Simulation summary

r2SCAN gives antipolar Pbca-ZrO2 with 6.25% of the host cations replaced by lutetium and 1.56% of the oxygen sites left vacant to compensate (0 GPa, Zr30Lu2O63 quasirandom supercell, single configuration) (remark: not checked against measurements) a ΔE vs. Pca2_1 of -6.2 meV per formula unit.
r²SCAN ΔSCF on r²SCAN+rVV10 geometries predicts that a surface Ir atom (bonded to H and 9 Ir, and to 2 B of the adsorbate; 0.2 Å above the adsorbate-free surface's top heavy atom) beside reacted B2H6 (split into B2H3 (on Ir) and 3 × H (on Ir)) on bare Ir(111) slab (areal coverage of 0.98 per square nanometer) (remark: its lab check passed, but had no case like this; other products may be lower) has a binding energy of the Ir 4f7/2 photoemission line (zero at the Fermi level, calibrated using one measured line) of 60.80 eV, an Ir 4f7/2 relative binding energy (substrate line set to zero) of -0.01 eV, an initial-state contribution to the Ir 4f7/2 core-level shift relative to the substrate peak of -0.28 eV and a final-state contribution to the Ir 4f7/2 core-level shift relative to the substrate peak of 0.27 eV.
binary-encounter-Bethe (BEB) theory on Hartree-Fock orbitals with an ωB97M-V threshold predicts that gaseous ReMe4 (name: tetramethylrhenium) (remark: not checked against measurements; Hartree-Fock's electronic state may differ from DFT's) has a total electron impact ionisation cross-section at 8 eV of 0.243 Å², a total electron impact ionisation cross-section at 10 eV of 0.599 Å², a total electron impact ionisation cross-section at 12 eV of 1.17 Å², a total electron impact ionisation cross-section at 15 eV of 2.89 Å², a total electron impact ionisation cross-section at 20 eV of 7.24 Å² and a total electron impact ionisation cross-section at 30 eV of 13.0 Å².
rev-vdW-DF2 on r²SCAN+rVV10 geometries predicts that the reaction Hf-N + NH3 → Hf-NH2 + H-N of one molecule with one Hf-N bond in a-Hf2Si2O5N2 (at one 2.01 Å bond picked for a low transition state and for a low product, with the attacked Hf bonded to 4 O and 2 N, and the leaving N to 2 Si and 1 Hf at angles of 121° and 138° to the bond) (remark: the same calculation in r2SCAN+rVV10 missed its lab check on reaction energies; a learned potential made the glass; other bonds change too; the search is unsure in glasses with a metal; the attacked bond doesn't fully break) has an E(product) − E(empty glass) − E(free molecule) of -1.32 eV.
r2SCAN predicts that a Ga atom (bonded to 4 O; 3.92 Å from the defect) at an O vacancy holding one H (charge -1; as H on metal; the missing O was bonded to 1 Ga and 3 Zn; nearest metals Zn at 2.0 Å, Ga at 2.2 Å, Zn at 2.5 Å, Zn at 2.5 Å and Zn at 2.7 Å) in low-density a-InGaZnO4 (ρ = 5.53 g/cm³) (remark: not checked against measurements; a learned potential made the glass; it may ionize in a larger cell; metals trap two of the electrons, and in HSE06 such forms are almost never as stable as charge +1; without the cell's charged background, about 0.2 eV higher per unit of positive charge; with the core hole its sign may differ) has an initial-state ΔBE(Ga 1s) vs. the Ga mean in the defect-free film of 0.26 eV and an initial-state contribution to the Ga 1s binding energy shift, referenced to the same atom with no defect present of 0.13 eV.
RPBE on rescaled r²SCAN geometries predicts that an excess oxygen atom in a-W2N (not ZPE-corrected, mean across cells) (remark: not checked against measurements; a cell of the glass isn't fully settled; a learned potential made the glass) has an incorporation energy per atom at the most stable site (triplet O2 gas reference) of -2.42 eV.
ωB97M-V//ωB97X-D3(BJ) gives gaseous FeCpEt(CO) (name: carbonyl(cyclopentadienyl)(ethyl)iron) (remark: a ground state's spin is unsure) a ΔE_elec(triplet − singlet) of 0.06 eV.
r2SCAN gives glide on (111) with slip vector 1/6[11-2] in titanium monoaluminide (space group P4/mmm) (2% biaxial compressive strain in the plane) (remark: not checked against measurements; a lower, probably false magnetic state was set aside) an unstable stacking-fault energy, relaxed only along the normal of 333 mJ/m², a normalised shear displacement at the peak of the γ-line, out-of-plane relaxation only of 0.65 and a generalized stacking fault energy (GSFE) at the end of the slip path, relaxed only normal to the fault plane of 216 mJ/m².
RPBE gives complex of one La atom on an Al site and one Al vacancy in Al2La (space group Fd-3m) (remark: not checked against measurements) an E_bind (> 0 is attractive) for Al vacancy and La on Al's site of 0.65 eV.
ωB97M-V/SMD//B3LYP-D4 gives the first transition state in the aqueous cleavage of the Si-O bond of Si(OH)-O at a corner of the prism Si6O9, on the edge between its two triangles, whose other corners bear H (a cluster model of SiO2) by OH⁻ (3 further explicit waters, etchant at 1 mol/L, associative path; at this point: Si-O forms and H transfer) a Si-O Wiberg bond order (bond to the leaving group) of 0.68, an intrinsic atomic orbital partial charge on the central silicon atom of 1.91 e, an IAO atomic charge on the departing O atom of -1.00 e and a Si-O WBO (bond being formed) of 0.16.
RPBE//rev-vdW-DF2 predicts that the decomposition of adsorbed SiCl2N(C(CH3)(NCH3))(CH3) to adsorbed Me-amd and SiCl2 on Si-terminated IrSi(011) (lattice parameters b < a < c) (Me-amd: N,N'-dimethylacetamidinate) (remark: not checked against measurements) has a reaction energy with each species adsorbed separately of -0.52 eV.
rev-vdW-DF2 on r²SCAN+rVV10 geometries predicts that one Rh atom on free-standing monolayer 1T-PtSe2 with one Pt vacancy (remark: the same calculation in r2SCAN+rVV10 missed its lab check; a much deeper state that heals the lattice may be missing; a lower state that displaces an atom of the sheet isn't counted) has a binding strength at the deepest site, measured from the isolated atom (positive if bound) of 6.32 eV and a ΔE_min (ref. adatom on pristine sheet) of -2.99 eV.
HSE06-D3//r²SCAN+rVV10 predicts that AlMe2Cl adsorbed on β-Si3N4(10-10) with 4.5 NH2 and 4.5 NH per nm² (coverage 0.76 × 10¹⁴ cm⁻², molecular state) (remark: not checked against measurements; counts from the monomer, though the vapour can be largely dimers) has an adsorption energy (negative if bound) of -2.09 eV.
HSE06 ΔSCF on r²SCAN+rVV10 geometries predicts that a Hf atom (bonded to 4 F, and to 2 Cl of the surface) of intact adsorbed HfF4 on (2×1)-reconstructed Si(100) surface with each dimer atom capped by one Cl (areal coverage of 0.85 per square nanometer) (remark: not checked against measurements; at best metastable, as a reacted form is lower; less sure, as electrons probably drifted into a level that the hole pulls down; less sure for a transition metal in a compound) has a Hf 4f7/2 BE shift from Hf with 4 bonded F neighbors in HfF4 vapor of -2.26 eV.
ωB97X-D3(BJ) gives gaseous TiH2F2⁺ (doublet, rearranged, cation of: difluorodihydridotitanium) a ZPVE of 0.510 eV, a harmonic frequency of the softest vibrational mode of 70 cm⁻¹ and a highest harmonic frequency ω_max of 4109 cm⁻¹.
scalar-relativistic CCSD(T) predicts that an isolated system of one neutral phosphorus atom and one neutral yttrium atom (lowest electronic state found, unrestricted calculation) (remark: less sure, as one determinant describes the pair poorly; unlike r2SCAN's) has a net number of unpaired spins at a separation of 1.4 Å of 0.00.